{"compound": "HfZrO4", "space_group": "R-3m, #166", "system": "under 6 GPa pressure", "method": "r²SCAN", "relative volume change [%]": -2.122}
{"compound": "RuNbN2", "space_group": "P4/mmm, #123", "system": "under 6 GPa pressure", "method": "GGA-PBE", "relative volume change [%]": -1.865}
{"compound": "PbZnSTe", "space_group": "P4/mmm, #123", "system": "under 0.5 GPa pressure", "method": "r²SCAN", "relative volume change [%]": -0.899}
{"compound": "SrMgOS", "space_group": "R3m", "system": "at 4 GPa", "method": "GGA-PBE", "relative volume change [%]": -5.162}
{"compound": "Ti2V2AlN3", "space_group": "P63mc", "system": "at 4 GPa", "method": "GGA-PBE", "relative volume change [%]": -1.834}
{"compound": "SnSi4C3Ge2", "space_group": "R3m, #160", "system": "under 4.5 GPa pressure", "method": "GGA-PBEsol", "relative volume change [%]": -3.648}
{"compound": "Si6C5Ge", "space_group": "P3m1", "system": "at 4.5 GPa", "method": "rev-vdW-DF2", "relative volume change [%]": -3.142}
{"compound": "CdS", "space_group": "P6_3mc, #186", "system": "under 3 GPa pressure", "method": "GGA-PBE", "relative volume change [%]": -4.887}
{"compound": "MoReS4", "space_group": "P-6m2", "system": "at 4 GPa", "method": "PBE+D3(BJ)", "relative volume change [%]": -5.921}
{"compound": "ZrTiO4", "space_group": "P-4m2", "system": "at 2 GPa", "method": "GGA-PBE", "relative volume change [%]": -1.325}
{"compound": "MgZn2O3", "space_group": "P3m1, #156", "system": "under 8 GPa pressure", "method": "GGA-PBEsol", "relative volume change [%]": -5.081}
{"compound": "Bi2ScAlO6", "space_group": "P4/mmm, #123", "system": "under 6 GPa pressure", "method": "GGA-PBEsol", "relative volume change [%]": -3.074}
{"compound": "NiAg2In", "space_group": "P3m1, #156", "system": "under 8 GPa pressure", "method": "GGA-PBEsol", "relative volume change [%]": -6.131}
{"compound": "TeMoO6", "space_group": "P4/mbm, #127", "system": "under 20 GPa pressure", "method": "r²SCAN", "relative volume change [%]": -9.992}
{"compound": "AlH3", "space_group": "R-3c, #167", "system": "under 3 GPa pressure", "method": "GGA-PBE", "relative volume change [%]": -8.447}
{"compound": "Pb2Cd3ZnSe6", "space_group": "P4/mmm, #123", "system": "under 1 GPa pressure", "method": "r²SCAN", "relative volume change [%]": -1.625}